Simulation summary

According to optB88-vdW//rev-vdW-DF2, the reaction AlBrCl3* → AlBrCl2* + Cl* on Al/Sc-terminated Al3Sc(111) (remark: this method puts whole depositions too far uphill) has a reaction energy for separately adsorbed reactants and products of -0.64 eV. According to B3LYP-D4/C-PCM, the second transition state in the aqueous cleavage of the Si-H bond of Si(OH)-H on an edge of a ten-atom cage cut from silicon and capped with H, as on a (100) face (a cluster model of silicon) by OH⁻ (3 further explicit waters, etchant at 1 mol/L, associative path; at this point: Si-H breaks and 2 H transfers) has a Si–H distance to the leaving group of 2.465 angstrom and an imaginary frequency magnitude of 322 cm^-1. According to CCSD(T)//ωB97X-D3(BJ), gaseous SiH2(SMe2) (name: (dimethyl sulfide)dihydridosilicon) (remark: not checked against measurements) has a VIE of 7.64 eV, an adiabatic ionisation potential (AIP) of 7.00 eV, an adiabatic electron affinity for forming the anion as weakly bound fragments of 0.27 eV and a vertical detachment energy of the anion (weakly bound fragments) of 1.35 eV. At the optB88-vdW//rev-vdW-DF2 level, SiIOC(CH3)(CHC(CH3)(O)) on NiSi2(111) terminated by silicon (remark: the same calculation in rev-vdW-DF2 missed its lab check) shows a formation energy w.r.t. CH4(g), H2O(g), SiH4(g), HI(g) and H2(g) of 2.09 eV.